| Formula | Space group | Case | Theory | Ionisation energy [eV] |
|---|---|---|---|---|
| Sb₈Se₃S₉ (011) | P-1, #2 | 2 S termination above Se, from the bulk band edges | r2SCAN+rVV10 | 6.01 |
| hardystonite (Ca₂ZnSi₂O₇) | - | (100)-oriented surface, O termination above Ca, from the bulk band edges | HSE06 | 8.34 |